Calculated properties

1. scission of surface-bound Mo(CO)2(NO) into surface-bound Mo(CO)2 and NO on Mo(321): optB88-vdW//rev-vdW-DF2 (remark: the same calculation in rev-vdW-DF2 missed its lab check; the saddle has no imaginary mode on a rigid slab) activation energy (Ea) relative to the adsorbed reactant state 0.71 eV
2. *C2H4 → *CH2CH + *H on the Al/Ni-terminated NiAl(110) facet: r²SCAN+rVV10//rev-vdW-DF2 (remark: the same calculation in rev-vdW-DF2 missed its lab check) activation energy (Ea) relative to the adsorbed reactant state 0.80 eV, apparent activation energy relative to the gas-phase reactant 0.15 eV
3. surface reaction Al(CH3)F_ads → Al(CH3)_ads + F_ads on single-crystal W(110): optB88-vdW//rev-vdW-DF2 (remark: the same calculation in rev-vdW-DF2 missed its lab check) activation energy (Ea) relative to the adsorbed reactant state 0.46 eV
4. the reaction HMe-amd* → Me-amd* + H* on Rh(111), HMe-amd: N,N'-dimethylacetamidine, Me-amd: N,N'-dimethylacetamidinate: rev-vdW-DF2 (remark: this method missed its lab check) activation energy (Ea) relative to the adsorbed reactant state 0.73 eV, apparent activation energy relative to the gas-phase reactant -1.33 eV
5. scission of surface-bound CHCHO into surface-bound HCO and CH on Ru(10-11): rev-vdW-DF2 (remark: this method missed its lab check) activation energy (Ea) relative to the adsorbed reactant state 0.65 eV
6. reaction cyclo[CH2CH2CH2CH2CH2CH]* → cyclo[CH2CH2CH2CH2CHCH]* + H* on Al-terminated γ-TiAl(110): rev-vdW-DF2 (remark: this method missed its lab check) activation energy (Ea) relative to the adsorbed reactant state 1.04 eV
7. surface reaction RhF* → Rh* + F* on the Al/Rh-terminated RhAl(110) surface: RPBE//rev-vdW-DF2 activation energy (Ea) relative to the adsorbed reactant state 0.50 eV
8. CH2CNC(ads) → CH2C(ads) + CN(ads) on mixed-terminated (Co/Si) CoSi(100): RPBE//rev-vdW-DF2 activation energy (Ea) relative to the adsorbed reactant state 0.99 eV